Calculated properties

Formula	System	Method	Remark	Harmonic frequency ω [cm^-1]
hydroxylated α-cristobalite SiO$_{2}$(101) (single silanols, 4.9 OH/nm²)	band of the bend of OH bonded to Hf and Si (one mode per cell) at the reacting site after the step O-HfBr3* + H2O → O-HfBr2(OH)* + HBr (earlier: HfBr4 binds at O-H and loses Br as HBr), cell area 1.6 nm²	DFT (PBEsol)	such values missed their lab check in r2SCAN+rVV10; the product may have lower forms	914